Sr3In7Ga4 in P-1, Hg substituting for In (5-fold site), 1 in 14 | HISS | N(E) within ~0.4 eV of E_F: 0.305 states/eV per atom